r²SCAN+rVV10 gives the etch reaction NiCl2(s) + H2O(g) → NiCl(OH)(g) + HCl(g) of bulk NiCl2 (R-3m) a ΔE_rxn per atom removed (overall reaction) of 3.42 eV.